Calculated properties

Crystal	Space group	Case	Method	Remark	Result
Sn5S6	C2/m	-	DFT (r2SCAN)	-	average volume per atom 24.9 Å³ per atom
Pt2NiAg3	C2/m	-	WC	-	density of states within about 0.2 eV of the Fermi energy 0.643 states/eV per atom
AuInGeSe2S2	C2	+1.6% uniaxial deformation along [100]	DFT (r2SCAN)	-	theoretical energy gap 1.06 eV
TiPdAu6	C2/m	+1% uniaxial deformation along [100]	DFT-PBEsol	-	average volume per atom 16.4 Å³ per atom
Cr2TaNbC4	R-3m	R-3m site ordering, fraction of unlike pairs = 20%	DFT-PBEsol	-	formation energy from the elements -0.23 eV/atom
Mn8Co10NiPd	I4/mmm	+2.4% equibiaxial strain in (001)	DFT-PBEsol	-	density of states within about 0.4 eV of the Fermi energy 1.186 states/eV per atom; spin polarisation of the electronic states near the Fermi level 21.52 %; largest local spin magnetic moment μ_spin 2.736 Bohr magnetons; strain energy 10.14 meV/atom; average in-plane stress (σxx + σyy)/2 (tensile > 0) 5.945 GPa
alpha-tetrathiafulvalene (C6H4S4)	-	-	HSE06+D3(BJ)	-	theoretical energy gap 2.19 eV
Zr5GaSn2	I4/mcm	-	DFT (r2SCAN)	-	lattice parameter a 11.19 Å; unit-cell edge length c 5.525 Å; density 7.325 g cm⁻³; ⟨dNN⟩ 2.870 Å
C7H8N4Te	P21	-2% biaxial strain in the (010) plane	HSE06+D3	-	lattice parameter a 4.447 Å; cell parameter along the b axis 5.825 Å; unit-cell edge length c 17.11 Å; density 2.067 g cm⁻³; ⟨dNN⟩ 1.207 Å; minimum distance from C to its nearest neighbors 1.080 Å
Cs2SCl2Br4	I4/mmm	-	DFT-PBEsol	-	me* 0.44 m₀
SiCl3	R-3	-	HSE06+D3	-	average volume per atom 31.5 Å³ per atom
Ga3Al2As2Sb3	I-4m2	-	DFT (r2SCAN)	-	formation energy from the elements -0.32 eV/atom
Rb2NaSbO4	I-4	-	DFT-PBEsol	-	Hill-averaged shear modulus GH 8.42 GPa; modulus of elasticity (Hill average) 23.17 GPa; stiffness matrix element C11 69.97 GPa; stiffness matrix element C12 17.74 GPa; stiffness matrix element C13 27.92 GPa
Hg4SSeTe2	I-4	+1.6% biaxial strain in the (100) plane	DFT-PBEsol	-	average volume per atom 30.9 Å³ per atom
rhenium ditelluride	P-6m2	-	r2SCAN+rVV10	without LO-TO splitting	ω_max(Γ) 226 cm^-1
CI3F3Ge	C2/m	-	SevenNet-l3i5+D3(BJ) (machine-learned potential)	-	average volume per atom 28.3 Å³ per atom
Ruddlesden-Popper strontium orthotitanate	I4/mmm	shear strain of +3% between the [110] and [001] directions	DFT (r2SCAN)	doubtful	mh* (harmonic average over directions) 1.513 m₀
1T-HfSe2	P-3m1	-	optB88-vdW	-	mh* (harmonic average over directions) 0.471 m₀
RbAg2TlSe2	P-3m1	-	GAM	doubtful: the gap is so narrow that the bands may be inverted	mh* (harmonic average over directions) 0.609 m₀
1T-silicon ditelluride	-	-	TPSS	-	density of states within about 0.2 eV of the Fermi energy 0.473 states/eV per atom; mean Fermi velocity ⟨vF⟩ 5.229 10⁵ m/s
Pt5CuP	P4/mmm	-	SevenNet-l3i5 (machine-learned potential)	-	average volume per atom 15.3 Å³ per atom
XeF2	I4/mmm	-	HSE06+BSE	-	exciton binding energy (lowest direct state) 3.495 eV; lowest dipole-allowed exciton energy 2.748 eV
HfAlN	P4/nmm	-	hybrid DFT (HSE06)	-	density of states within about 0.2 eV of the Fermi energy 0.241 states/eV per atom; Hill-averaged shear modulus GH 99.35 GPa; modulus of elasticity (Hill average) 240.0 GPa; stiffness matrix element C11 351.6 GPa; stiffness matrix element C12 136.0 GPa; stiffness matrix element C13 65.52 GPa
Lu3Sc3P2As3Sb	Cm	-	PET-MAD-S 1.6 (machine-learned potential)	without LO-TO splitting	ω_max(Γ) 299 cm^-1